{"formula": "bare β-Si3N4(0001)", "case": "Cl atom (bonded to Ta; Cl-Ta 2.30 Å) of intact adsorbed TaCl5, coverage 0.67 per nm²", "xc": "HSE06 ΔSCF on r2SCAN+rVV10 geometries", "remark": "not checked against measurements; the surface is metastable, as it has a lower form; partly dissociated, with a bond stretched by over 18%; less sure, as electrons probably drifted into a level that the hole pulls down", "ΔBE Cl 2p3/2 vs. gaseous TaCl5 reference averaged over 5 Cl atoms bonded to Ta [eV]": -0.71}
{"formula": "bare Co(0001)", "case": "Cl atom (bonded to B, and to Co of the surface; one of 3 alike) of intact adsorbed BCl3, coverage 1.19 per nm²", "xc": "RPBE ΔSCF on r2SCAN+rVV10 geometries", "remark": "not checked against measurements; at best metastable, as a reacted form is lower", "Cl 2p3/2 BE shift (after adding the work function of the surface without adsorbates, reference: Cl attached to B in BCl3 vapor) [eV]": -2.83}